DFT results

Q: What does r2SCAN with HSE06 band edges give for crystalline Ta3Nb on amorphous HfO2 with 2 O/nm² between them (remark: a learned potential made the glass; doubtful)?
A: The hole barrier is 4.168 eV.

Q: What does r2SCAN+rVV10 give for Au(001)/TiN(001) (rock salt type)?
A: The work of separation is 1.74 J/m², the work of adhesion (at most twice the metal's surface energy) is 1.74 J/m², the contact angle is 75 degrees and the spacing is 2.63 Å.

Q: What does r2SCAN+rVV10 give for orthorhombic AuSn4(001) grown on monoclinic AlGa3N4(010) [wurtzite (11-20)] (remark: this method failed a lab check: work of separation)?
A: The work of separation is 1.34 J/m².

Task: estimate the r2SCAN+rVV10 with HSE06 band edges result for orthorhombic NbB(111)/hexagonal Si3N4(10-10) (remark: this method failed a lab check: a barrier's change between two metals on one substrate).
Answer: electron barrier 2.87 eV and hole barrier 2.92 eV

Q: What does r2SCAN+rVV10 give for monoclinic LaTaO4(100) grown on orthorhombic P(010)?
A: The work of separation is 0.45 J/m², the shortest distance across is 2.79 Å and the interface dipole is 0.03 eV.

Task: estimate the r2SCAN with hybrid band edges result for an amorphous BeO/Si gate stack (remark: a learned potential made the glass; this method failed its lab check).
Answer: electron barrier 2.825 eV and hole barrier 4.393 eV

Q: What does r2SCAN+rVV10 give for β-W(111) grown on hexagonal Co(0001)?
A: The work of separation is 4.80 J/m², the shortest distance across is 2.37 Å and the contact potential is -0.68 eV.

Task: estimate the r2SCAN+rVV10 result for tetragonal Ta5Si3(101) grown on α2-Ti3Al(0001).
Answer: work of separation 4.36 J/m², shortest distance across 2.57 Å and contact potential -0.08 eV

Task: estimate the r2SCAN+rVV10 result for hexagonal NbN(10-10) grown on rhombohedral LiRhO2(10-14).
Answer: shortest distance across 1.97 Å and interface dipole 1.12 eV

Task: estimate the r2SCAN+rVV10 with HSE06 band edges result for Pnma Sb2Se3(100) on F-43m ErAuSn(110) (remark: 4f levels left out).
Answer: valence offset (film less substrate) -1.09 eV and conduction offset (film less substrate) 0.22 eV

Task: estimate the r2SCAN+rVV10 result for Im-3m Nb(110) on Cmc21 Si2N2O(110).
Answer: shortest distance across 2.16 Å and interface dipole 0.25 eV

Task: estimate the r2SCAN with HSE06 band edges result for IrO2 deposited on CdS(0001) (remark: this method failed a lab check: a barrier's change between two contacts on one III–V crystal; this method failed a lab check: a barrier's change between two nitrides or other such compounds on Si or Ge).
Answer: electron barrier 0.89 eV and hole barrier 1.28 eV